DFT results

Crystal, Symmetry, System, Theory, Remark, Work function [eV]
HfZrVN3, P3m1, "(11-20) surface, 6.3 Å film", r²SCAN, doubtful, 3.17